Te (space group No. 148) (at 1.5 GPa) was studied in EV93, where its directional harmonic mean hole mass ⟨1/m_h*⟩⁻¹ equals 0.176 m0. As measured, Te (P3121) at ambient pressure has a hole mass of 0.19 m_e.
Ge₂InLaO₇ (space group No. 12) was studied in MACE-MPA-0 (machine-learned potential), where its mean atomic volume equals 14.4 Å^3/atom.
Ag₂P₂S₇ (space group No. 12) was studied in PET-MAD-S 1.6 (machine-learned potential), where its enthalpy of formation equals 0.01 eV per atom.
Within HSEsol, Ag₂Au₅V (space group No. 139) is found to have a net magnetization of 0.33 μ_B/atom.
Within SCAN+rVV10, SSnTe (space group No. 11) is found to have an electronic DOS in a window of about ±0.2 eV centered on the Fermi energy of 0.108 states/eV per atom and a ΔE relative to P2/m of -34.35 meV atom⁻¹.
Fe₃SiW₂ (space group No. 194) (spins up-up-down) was studied in PBEsol+SOC, where its net magnetization equals 0.15 μ_B/atom.
S₂W (space group No. 166) was studied in GFN1-xTB (tight binding), where its bulk modulus equals 56 GPa. Experimentally, S2W (P63/mmc) has a bulk modulus of 61 GPa.
Co₃Mn₄Ni (space group No. 139) was studied in r²SCAN, where its net magnetization equals 2.14 μ_B/atom.
Within PBEsol+DMFT, TiN (space group P63/mmc) (at 1.5 GPa) is found to have a maximum long-time d-shell magnetic moment in the paramagnetic phase of 0.098 μ_B, a largest instantaneous d-shell magnetic moment of 1.401 μ_B and a quasiparticle mass enhancement factor m*/m_b of 1.189.
AgF₆Rb₂Y (space group No. 225) was studied in HSE06+BSE, where its binding energy E_bind of the lowest momentum-direct exciton equals 2.554 eV.
Ir₃Si (space group No. 140) (+1.5% biaxial strain in the (001) plane) was studied in vdW-DF-C09, where its electronic DOS in a window of about ±0.2 eV centered on the Fermi energy equals 0.685 states/eV per atom.
Al₃La₂Pt₄Si (space group No. 115) was studied in PET-OMat-S (machine-learned potential), where its enthalpy of formation equals -1.12 eV per atom.
Within PBEsol, BaHgKSb (space group No. 215) is found to have an enthalpy of formation of -0.66 eV per atom.
NiPt (space group No. 10) was studied in HISS, where its computed E_g equals 0.00 eV. In the lab, Pt0.5Ni0.5 (alloy, disordered fcc, Fm-3m) shows a band gap of 0 eV (a metal, no gap).
BaCo2Ge (space group P63/mmc) (at 3 GPa) was studied in SevenNet-l3i5 (machine-learned potential), where its mean atomic volume equals 20.0 Å^3/atom.
BiK₄Na₂Sb (space group No. 187) (-2.4% uniaxial strain along [1-100]) was studied in HSE06, where its computed min. direct gap equals 0.565 eV, its total energy per atom referenced to zero strain equals 1.219 meV atom⁻¹ and its uniaxial stress (tension positive) equals -0.749 GPa.